Ni$_{2}$RhAu$_{2}$Zn$_{3}$Al (I4mm, no. 107) | r2SCAN meta-GGA | shear modulus 50 GPa | Young's modulus 136 GPa
AgGe$_{23}$O$_{47}$ (Pm, no. 6) | r2SCAN meta-GGA | shear modulus 131 GPa | Young's modulus 332 GPa
LiMg$_{2}$GaTe$_{4}$ (I$\bar{4}$2m, no. 121) | r²SCAN+rVV10 | shear modulus 13 GPa | Young's modulus 36 GPa
Ti$_{3}$Ga$_{2}$N$_{2}$ (P$\bar{3}$m1, no. 164) | r2SCAN meta-GGA | shear modulus 98 GPa | Young's modulus 245 GPa